sinoite (disilicon dinitride oxide), Al(Si)-H(i), charge 0, C1 symmetry, local vibrational mode: the highest of 2, mainly a stretch of N-H by PBEsol at r2SCAN's lattice -> vibrational frequency in the harmonic approximation 3194 1/cm
hafnium zirconate [Pc, No. 7], C(O)-Sr(Hf), polar orthorhombic phase, Hf and Zr in alternate (001) planes, charge +4, at a 3-fold site of O, C1 symmetry, local vibrational mode: the 5th highest of 5, mostly of atoms other than the defect's C by r²SCAN (remark: its lab check passed, but had no case like this; the structure changed as it relaxed; may lie within the host's longitudinal optical band) -> vibrational frequency in the harmonic approximation 796 1/cm, ω_harm (¹²C → ¹³C at the defect's C) 795 1/cm
gallium(III) arsenide, Be(Ga)-H(i), charge 0, C3v symmetry, local vibrational mode: the 2nd highest of 4, 2-fold degenerate by HSE06 at r2SCAN's lattice -> harmonic frequency calculated in the 64-atom host supercell with one k-point 573 1/cm
OH-terminated α-Al2O3(0001) with 15.3 bridging OH nm⁻², band of the O-H stretch of OH bonded to two Al (the higher in wavenumber of 2 such; 2 modes per cell) at the reacting site before the step O-H* + O-HfCl3* → (O)2HfCl2* + HCl (earlier: HfCl4 binds at O-H and loses Cl as HCl), 1.4 nm² surface cell by rev-vdW-DF2 (remark: such values missed their lab check in r2SCAN+rVV10) -> mean harmonic wavenumber weighted by IR intensity 3725 1/cm
bare AlN(10-10), band of the antisymmetric C-H stretch of CH3 bonded to Si (the lower in wavenumber of 2 such; 2 modes per cell) at the reacting site after the step SiMe3(NMe2) → SiMe3* + NMe2*, 0.9 nm² cell by rev-vdW-DF2 (remark: the product may have lower forms) -> mean harmonic wavenumber weighted by IR intensity 3004 1/cm
(2×1) Si(001) with H termination everywhere else, band of the antisymmetric Si-H stretch of SiH3 bonded to Ge (2 modes per cell) at the reacting site after the step SiH3Cl(g) → SiH3* + Cl* (at the two atoms of one dimer (bare Ge and bare Ge)), 2.4 nm² surface cell by rev-vdW-DF2 (remark: the product may have lower forms) -> mean harmonic wavenumber weighted by IR intensity 2152 1/cm
alpha-quartz SiO2 [P3221], C on Si's site next to a vacancy of Si, charge -4, C1 symmetry, local vibrational mode: the highest of 2, mainly a stretch of O-C by PBEsol at r2SCAN's lattice (remark: its lab check passed, but had no case like this; the structure may be metastable in r2SCAN) -> vibrational frequency in the harmonic approximation 1747 1/cm
gaseous InO2⁺, singlet, cation of: indium dioxide by ωB97X-D3(BJ) (remark: a ground state's spin is unsure) -> harmonic frequency ω_1 (of 4 modes, lowest first) 145 1/cm, harmonic frequency ω_2 (of 4 modes, lowest first) 146 1/cm, harmonic frequency ω_3 (of 4 modes, lowest first) 611 1/cm, harmonic frequency ω_4 (of 4 modes, lowest first) 730 1/cm